Calculated properties

Tl<sub>2</sub>SBr<sub>6</sub> [Fm-3m, no. 225] was studied in LC-ωPBE, where its average volume per atom equals 30.3 Å^3/atom. HfSc<sub>3</sub>Ir<sub>2</sub> [Fmm2, no. 42] (in the HfSc<sub>3</sub>Co<sub>2</sub> lattice) was studied in r²SCAN (remark: without LO-TO splitting), where its top zone-centre optical mode equals 282 cm⁻¹.